Simulation summary

BaPd3Sn (Imma); r²SCAN; shear elastic modulus 27 GPa; tensile modulus 72 GPa
CaNbPd6 (P4/mmm); r²SCAN; calculated density 9.94 g/cc; ΔE vs. competing phases -18 meV per atom; E_coh 4.67 eV per atom; DOS(E_F) 0.21 per eV per atom